First-principles data

When Ni on Al's site in Al4Sb3As in P-43m (an ordered alloy) is calculated with HSE06, the nearest-neighbour Ni–As distance, charge state 0 is 2.41 angstrom, the displacement of Ni from the lattice site in charge state 0 is 0.21 angstrom, the nearest-neighbour Ni–As distance, charge state -1 is 2.42 angstrom, the displacement of Ni from the lattice site in charge state -1 is 0.15 angstrom, the nearest-neighbour Ni–As distance, charge state -2 is 2.38 angstrom and the displacement of Ni from the lattice site in charge state -2 is 0.12 angstrom.